r2SCAN+SOC predicts that a W substitutional on vanadium in Hf2VN3 [P-3m1] (1 of 4 replaced) (remark: doubtful: it includes the strain energy of another functional's geometry) has a ΔE_sub of 2.4 eV.

vdW-DF3-opt2 gives a Hg substitutional on Zn in Zr2Cu2Zn [P4/mbm] (1 of 6 replaced) (remark: doubtful: it includes the strain energy of another functional's geometry) a ΔE_sub of -0.2 eV.